First-principles data

r²SCAN+rVV10 run on ordered La2Sn0.5Ge0.5Te (P2/m) finished: L* (CIELAB colour) = 66, a* value = -2, b* coordinate in CIELAB colour space = -1, chroma C* = 2